Calculated properties

r2SCAN on HSE06 geometries run on m-hafnium oxide, Cd substitutional on Hf (Cd_Hf), charge -1, spin 1/2, about C1 symmetry, nucleus: O with 3 Hf at 2.07 to 2.15 Å, 2.39 Å from the atom with the most spin (remark: this charge is never the stable one) finished: quadrupole coupling eQVzz/h of ¹⁷O = -2.82 MHz, net spin on the atom (in its Voronoi cell) = 0.201 electrons
r2SCAN on HSE06 geometries run on monoclinic zirconia (P21/c, #14), W substitutional on Zr (W_Zr), charge 0, spin 1, about C1 symmetry, nucleus: O with 1 W at 2.02 Å and 2 Zr at 2.07 to 2.18 Å, 2.02 Å from the atom with the most spin finished: quadrupole coupling eQVzz/h of ¹⁷O = -2.02 MHz, net spin on the atom (in its Voronoi cell) = 0.055 electrons
r2SCAN on HSE06 geometries run on rutile GeO2 (P42/mnm), As on Ge's site next to interstitial H, charge +1, spin 1/2, about C1 symmetry, nucleus: O with 2 Ge at 1.88 to 1.89 Å and 1 As at 1.92 Å, 1.92 Å from the atom with the most spin (remark: this charge is never the stable one) finished: quadrupole coupling eQVzz/h of ¹⁷O = 8.06 MHz, net spin on the atom (in its Voronoi cell) = 0.084 electrons
r2SCAN on HSE06 geometries run on rutile (titanium dioxide), Cr substitutional on Ti (Cr_Ti), charge +1, spin 1/2, about C1 symmetry, nucleus: O with 1 Cr at 1.62 Å and 2 Ti at 2.22 Å, 1.62 Å from the atom with the most spin finished: quadrupole coupling eQVzz/h of ¹⁷O = -1.12 MHz, net spin on the atom (in its Voronoi cell) = -0.106 electrons
PBEsol on HSE06 geometries run on MgO (Fm-3m), F on O's site next to N on O's site, charge +1, spin 1/2, about C2 symmetry, nucleus: O with 6 Mg at 2.09 to 2.11 Å, 3.02 Å from the atom with the most spin, mean of 2 alike (remark: the sign means little, as η is near 1) finished: quadrupole coupling eQVzz/h of ¹⁷O = 0.09 MHz
r2SCAN on HSE06 geometries run on alpha-alumina (R-3c, #167), Ge substitutional on Al next to a La substitutional on Al (Ge_Al–La_Al), charge 0, spin 1/2, about C1 symmetry, nucleus: O with 3 Al at 1.84 to 1.98 Å, 1 Ge at 2.15 Å and 1 La at 2.82 Å, 2.15 Å from the atom with the most spin (remark: this charge is never the stable one) finished: quadrupole coupling eQVzz/h of ¹⁷O = 1.70 MHz, net spin on the atom (in its Voronoi cell) = 0.140 electrons
r2SCAN on HSE06 geometries run on zircon (ZrSiO4), O vacancy (V_O), charge +1, spin 1/2, about Cs symmetry, nucleus: O with 1 Si at 1.66 Å and 2 Zr at 2.16 to 2.27 Å, 3.92 Å from the atom with the most spin (remark: this charge is never the stable one; the sign means little, as η is near 1) finished: quadrupole coupling eQVzz/h of ¹⁷O = 3.36 MHz
r2SCAN on HSE06 geometries run on tetragonal hafnium silicate (I41/amd, #141), Si antisite on the Hf site next to a Si antisite on the Hf site (Si_Hf–Si_Hf), charge +1, spin 1/2, about C1 symmetry, nucleus: O with 1 Si at 1.63 Å and 2 Hf at 2.12 to 2.28 Å, 2.8 Å from the atom with the most spin finished: quadrupole coupling eQVzz/h of ¹⁷O = 2.60 MHz, net spin on the atom (in its Voronoi cell) = 0.029 electrons
DD-PBE0 on HSE06 geometries run on cubic yttrium oxide, Ca substitutional on Y (Ca_Y), charge 0, spin 1/2, on the Y site with 6 O at a mean 2.28 Å, about C1 symmetry, nucleus: O with 4 Y at 2.25 to 2.33 Å, 2.84 Å from the atom with the most spin (remark: a lower, rearranged state exists; the sign means little, as η is near 1) finished: quadrupole coupling eQVzz/h of ¹⁷O = 0.81 MHz
r2SCAN on HSE06 geometries run on β-Ga2O3 (C2/m), Fe on Ga's site next to Zn on Ga's site, charge -1, spin 5/2, on the Ga site with 4 O at a mean 1.84 Å and the Ga site with 6 O at a mean 2.00 Å, about C1 symmetry, nucleus: O with 1 Fe at 1.88 Å, 1 Ga at 1.89 Å and 1 Zn at 1.93 Å, 1.88 Å from the atom with the most spin finished: quadrupole coupling eQVzz/h of ¹⁷O = 2.98 MHz, net spin on the atom (in its Voronoi cell) = 0.227 electrons
r2SCAN on HSE06 geometries run on rutile SnO2 (P42/mnm), Cr on Sn's site, charge 0, spin 1, about D2h symmetry, nucleus: O with 1 Cr at 1.96 Å and 2 Sn at 2.08 Å, 1.96 Å from the atom with the most spin, mean of 4 alike finished: quadrupole coupling eQVzz/h of ¹⁷O = 5.57 MHz, net spin on the atom (in its Voronoi cell) = 0.003 electrons
r2SCAN on HSE06 geometries run on c-indium oxide, N substitutional on O next to a Zn substitutional on In (N_O–Zn_In), charge -1, spin 1/2, on the In site with 6 O at a mean 2.19 Å, about C1 symmetry, nucleus: O with 3 In at 2.13 to 2.22 Å and 1 Zn at 2.20 Å, 2.92 Å from the atom with the most spin finished: quadrupole coupling eQVzz/h of ¹⁷O = 1.60 MHz, net spin on the atom (in its Voronoi cell) = 0.024 electrons
r2SCAN on HSE06 geometries run on low quartz (silica), Bi substitutional on Si (Bi_Si), charge 0, spin 1/2, about C1 symmetry, nucleus: O with 1 Si at 1.62 Å and 1 Bi at 2.07 Å, 3.94 Å from the atom with the most spin finished: quadrupole coupling eQVzz/h of ¹⁷O = -5.59 MHz, net spin on the atom (in its Voronoi cell) = 0.244 electrons
r2SCAN on HSE06 geometries run on HfZrO4 (Pc), Ga on Hf's site next to a vacancy of O, polar orthorhombic phase, Hf and Zr in alternate (001) planes, charge -2, spin 1/2, on the O site with 2 Hf and 1 Zr at a mean 2.11 Å, about C1 symmetry, nucleus: O with 1 Hf at 2.02 Å, 1 Ga at 2.04 Å and 1 Zr at 2.15 Å, 4.19 Å from the atom with the most spin finished: quadrupole coupling eQVzz/h of ¹⁷O = -2.26 MHz, net spin on the atom (in its Voronoi cell) = 0.018 electrons
HSE06 run on antiferrodistortive strontium titanate, Os substitutional on Ti (Os_Ti), charge +2, spin 1, about C1 symmetry, nucleus: O with 1 Os at 1.88 Å, 1 Ti at 2.12 Å and 2 Sr at 2.71 to 2.79 Å, 1.88 Å from the atom with the most spin, mean of 2 alike (remark: some of the distortion may be the host's own; the sign means little, as η is near 1) finished: quadrupole coupling eQVzz/h of ¹⁷O = -2.99 MHz, field-gradient asymmetry η = 0.97